At the vdW-DF-C09 level, Ti6FeRuRh4 (I4/mmm) shows a density of states within about 0.4 eV of the Fermi level of 0.944 states/eV per atom. According to PBEsol0, trigonal KGeO₆I (P312, trigonal) (uniaxial strain ε = -1.2% along [1-100]) has a theoretical band gap of 5.76 eV. At the r²SCAN level, fcc Ca (Fm-3m) shows an elastic constant C44 of 16.80 GPa and a Poisson's ratio (Hill average) of 0.286. In experiments on it, the C44 is 14 GPa (single crystal) and the Poisson's ratio is 0.31 (fcc, polycrystal, derived from measured elastic moduli). According to SCAN, Zr4Ti2O3 (C2/m) has a density of states within about 0.4 eV of the Fermi level of 0.346 states/eV per atom.